binary-encounter-Bethe (BEB) theory on Hartree-Fock orbitals with an ωB97M-V threshold predicts that gaseous Co(SiH3)(CO)4 (name: tetracarbonyl(silyl)cobalt) (remark: not checked against measurements; its ionization threshold is unsure) has a k<sub>ion</sub> (Maxwellian electrons, k<sub>BT</sub> = 2 eV) of 3.8e-16 m³/s, a k<sub>ion</sub> (Maxwellian electrons, k<sub>BT</sub> = 3 eV) of 2.7e-15 m³/s and a k<sub>ion</sub> (Maxwellian electrons, k<sub>BT</sub> = 5 eV) of 1.7e-14 m³/s.
RPBE on rescaled rev-vdW-DF2 geometries predicts that Cl occupying an interstitial site under the Si-terminated (021) face of C49-TiSi<sub>2</sub> (axes a < c < b, 1.2 Cl atoms/nm², most stable site 2.37 to 4.73 Å deep) (remark: the same calculation in rev-vdW-DF2 missed its lab check on pure metals; the real surface would probably be partly covered by its own adatoms; metastable, as a structure with a displaced host atom lies over 1 eV lower) has a ΔE<sub>abs</sub> = E(host + Cl) + ½ E(H<sub>2</sub>, gas) − E(host) − E(HCl, gas) of 6.79 eV and an E − E(Cl on surface) of 7.76 eV.
transition-state theory on r2SCAN+rVV10 predicts that the reaction AsH3(g) + CH3* → AsH2* + CH4(g) (exchange with a surface group; the molecule's H atom bonds to the surface group's C atom, and the rest of the molecule stays on the surface) at a surface In atom on otherwise clean InP(111)A (2×2) (neighbouring P site occupied by H, cell area 1.80 nm²) (remark: not checked against measurements) has a log10 of the gas-surface reaction rate in s⁻¹ per free site at a reactant gas pressure of 1 Torr and 400 °C of -0.9, a log10 of the gas-surface reaction rate in s⁻¹ per free site at a reactant gas pressure of 1 Torr and 550 °C of -0.3, a log10 of the gas-surface reaction rate in s⁻¹ per free site at a reactant gas pressure of 1 Torr and 700 °C of 0.1, a log₁₀ of the first-order rate constant for reaction from the adsorbed state, in s⁻¹, at 400 °C of 5.8, a log₁₀ of the first-order rate constant for reaction from the adsorbed state, in s⁻¹, at 550 °C of 6.8 and a log₁₀ of the first-order rate constant for reaction from the adsorbed state, in s⁻¹, at 700 °C of 7.5.
HSE06-D3(BJ)//r2SCAN+rVV10 gives the reaction BCl* → B* + Cl* (decomposition of an adsorbed fragment; the group's Cl moves to a surface Ge atom that is bonded to its site) bridging neighbouring atoms of two dimers in one row (Si and Si) on otherwise adsorbate-free Si<sub>0.5</sub>Ge<sub>0.5</sub>(001) 2×1 surface, epitaxially strained to Si (−2.0%) (2.36 nm² slab cell) (remark: not checked against measurements; a state with two lone dangling bonds may have a lower, spin-polarized form; one random arrangement of the alloy; the reference surface relaxed to a lower form) a reaction energy, E(products) − E(reactants) of 0.58 eV.
harmonic transition-state theory on r2SCAN+rVV10//rev-vdW-DF2 predicts that the reaction H2* + Cl* → HCl* + H* on Al/Sc-terminated Al3Sc(111) precovered with 8.6 Cl per nm² (1.16 nm² cell) (remark: the same calculation in rev-vdW-DF2 missed its lab check on clean surfaces' barriers) has a log10 of the forward reaction rate per site in s⁻¹ at unit coverages and 200 °C of -4.0, a log10 of the forward reaction rate per site in s⁻¹ at unit coverages and 300 °C of -1.7, a log10 of the forward reaction rate per site in s⁻¹ at unit coverages and 400 °C of 0.0 and a lg(k<sub>rev</sub>/s⁻¹) at 300 °C, site-normalised, unit coverages of 7.8.
HSE06 ΔSCF on r2SCAN+rVV10 geometries gives a surface Zr atom (bonded to 6 O, and to N of the adsorbate; 1.1 Å below the adsorbate-free surface's top heavy atom) beside intact adsorbed Hf(NMe2)4 on surface-hydroxylated m-ZrO<sub>2</sub>(-111) (4.5 OH_br/nm²) (0.75 nm⁻² coverage) (remark: its lab check passed, but had no case like this; a bond of the surface opens; less sure for a transition metal in a compound) a Zr 3d5/2 core-level shift with respect to the substrate line of 0.27 eV.
DFT (r2SCAN) predicts that an O atom (bonded to 3 In and 1 Ga; 2.99 Å from the defect) at interstitial H (charge +1; as a hydroxyl; nearest metals Ga at 2.5 Å, In at 2.6 Å, In at 2.9 Å, Ga at 3.1 Å and Ga at 3.2 Å) in indium gallium oxide (amorphous, 1 In per 1 Ga) (remark: such values missed their lab check; a learned potential made the glass) has a C_Q(¹⁷O) of -2.52 MHz and a η<sub>Q</sub> of 0.71.
G0W0@ωB97X-D3(BJ)//ωB97X-D3(BJ) gives gaseous PdCl2(cod) (name: dichloro(1,5-cyclooctadiene)palladium) (remark: not checked against measurements) a binding energy of occupied level 13, counted from the highest, with levels of like energy grouped of 13.7 eV, a binding energy of occupied level 14, counted from the highest, with levels of like energy grouped of 14.1 eV, a binding energy of occupied level 15, counted from the highest, with levels of like energy grouped of 15.2 eV, a binding energy of occupied level 16, counted from the highest, with levels of like energy grouped of 15.5 eV, a binding energy of occupied level 17, counted from the highest, with levels of like energy grouped of 15.9 eV and a binding energy of occupied level 18, counted from the highest, with levels of like energy grouped of 16.6 eV.
BEEF-vdW on rev-vdW-DF2 geometries gives an ordered monolayer of the sulfonic acid C6H6O3S (R-SO3H → RSO3* + H*, R = phenyl, H* on a surface anion) on rutile SnO<sub>2</sub>, clean (110) surface (4.66 × 10¹⁴ molecules/cm², 2 per cell) (remark: this kind of calculation missed its lab check; sensitive to the slab's thickness; such changes were mostly too negative; not every molecule is bonded to the surface) a vacuum level shift ΔE<sub>vac</sub> on coating, excluding band bending of -1.91 eV.
r2SCAN+rVV10 predicts that the reaction HCl(g) → HCl(surface, split or whole) on 4H-SiC(0001) terminated by one H per top-layer Si atom, after adsorption of 6.1 HCl nm⁻² (lateral cell area of 0.98 nm²) (remark: this method missed its lab check on metals; a rebuilt layer, which a real surface needn't reach; on the hexagonally stacked one of this polytype's two terraces) has a ΔE<sub>r</sub> averaged over coverage from 0 to this value of -0.66 eV and a mean energy of reaction for raising the coverage from 4.1 per nm² to this value of -0.60 eV.
r2SCAN+rVV10 gives interstitial P in rhombohedral Bi2Se3 [R-3m] a nearest-neighbour P–Se distance, charge state +5 of 2.21 Å, a nearest-neighbour P–Se distance, charge state +3 of 2.31 Å, a nearest-neighbour P–Se distance, charge state +1 of 2.30 Å and a nearest-neighbour P–Se distance, charge state -1 of 2.22 Å.
r2SCAN+rVV10 predicts that a surface O atom (bonded to H and Zn, and to Al of the adsorbate; donating an H bond to O; 0.6 Å above the adsorbate-free surface's top heavy atom; one of 2 alike) beside reacted AlCl3 (split into AlCl2 (on O and Zn) and Cl (on Zn)) on hydroxylated wurtzite ZnO(0001), with 5.6 bridging OH per nm² (coverage 0.92 per nm²) (remark: the slab has an unscreened polarization field; other products may be lower) has an O–H bond length of 0.99 Å, an O–Zn bond length of 2.01 Å, an O–Al bond length to the adsorbate of 1.75 Å and a H···O distance of the donated hydrogen bond of 1.76 Å.
rev-vdW-DF2 predicts that the reaction CH3CH2OH* → CH2CH2OH* + H* on Ru(0001) precovered with 1.9 chd per nm² (1.59 nm² cell, chd: 1,3-cyclohexadiene) (remark: this method missed its lab check on clean surfaces' barriers; any barrier to entering the layer is left out) has a saddle-point energy with respect to the gaseous reactant of 0.09 eV.
r2SCAN-D4//ωB97X-D3(BJ) gives an intermediate of the gas-phase ligand exchange Rh(EtCp)(CO)2 + Al(CH3)3 → Rh(CH3)(CO)2 + Al(EtCp)(CH3)2 (spin singlet, original and newly formed bonds coexisting) (remark: not checked against measurements) an enthalpy relative to the separated reactants at 298 K of 14.4 kJ mol⁻¹.
rev-vdW-DF2 gives Al(C2H5)3 adsorbed on Al-terminated γ-TiAl(110) precovered with 17.5 Al per nm² (simulation cell of 1.37 nm² in the surface plane) a q<sub>Bader</sub>(ads) of -0.31 e, an adsorption-induced work function shift Δφ of -0.24 eV and a highest adsorbate normal-mode frequency (harmonic approximation) of 3015 cm^-1.
optB88-vdW//rev-vdW-DF2 predicts that the carbon-depositing step CCCHCHCC* → CCHCHCC* + C* on the (100) face of iridium (remark: the same calculation in rev-vdW-DF2 missed its lab check) has an E<sub>a</sub> from the adsorbed reactant of 1.33 eV.